r²SCAN gives a metal with a share of the trapped electrons at an O vacancy (charge 0) in amorphous InGaZnO4 (remark: such values missed their lab check, which had only other elements; a learned potential made the glass; some sites may ionize in a larger cell; some sites include a lasting rearrangement of the glass) a size of the quadrupole coupling C_Q of ¹¹⁵In (mean over 50 sites where that is In) of 247 MHz, a size of the quadrupole coupling C_Q of ¹¹⁵In (lowest of 50 sites where that is In) of 72 MHz, a size of the quadrupole coupling C_Q of ¹¹⁵In (highest of 50 sites where that is In) of 588 MHz, a scatter (1σ) of the size of the quadrupole coupling C_Q of ¹¹⁵In (over 50 sites where that is In) of 99 MHz, a size of the quadrupole coupling C_Q of ¹¹⁵In (mean over the 12 sites where it's bonded to 3 O) of 289 MHz and a size of the quadrupole coupling C_Q of ¹¹⁵In (mean over the 29 sites where it's bonded to 4 O) of 229 MHz.